Computed values

- GeSb2SeTe3, sheet, -1.2% biaxial strain in its plane: PW91 electron band mass 0.11 m_0
- In₃GaS₄ in P3m1, lattice parameters set to In₃GaSe₄ values: PBE+D3(BJ) electron band mass 0.17 m_0
- Zn₃SSeTe in P3m1, (0001)-plane biaxial strain: +0.75%: PBE+D3(BJ) electron band mass 0.11 m_0
- SiP, freestanding sheet: DFT (r2SCAN) (remark: doubtful) electron band mass 0.26 m_0
- Mo4S6SeTe in Pm: PBE+D3(BJ) electron band mass 0.73 m_0
- zuktamrurite (FeP₂): DFT (LDA) electron band mass 1.14 m_0
- WMoSe4 in P-6m2, -1.6% biaxial strain in the (0001) plane: DFT (LDA) electron band mass 0.42 m_0
- YTaO₄ in P2₁: DFT-PBEsol electron band mass 1.39 m_0